Q: What does r2SCAN give for Ca₆In₂O (Fm3̄m)?
A: The density ρ is 3.28 g/cm³, the energy relative to competing phases is 46 meV atom⁻¹, the cohesive energy Ec is 3.24 eV/atom and the total DOS at the Fermi energy is 0.50 per eV per atom.

Task: estimate the r2SCAN result for Ta₂Nb₂Pb₂C₃ (P3̄m1).
Answer: density ρ 11.23 g/cm³, cohesive energy Ec 6.82 eV/atom and total DOS at the Fermi energy 0.301 per eV per atom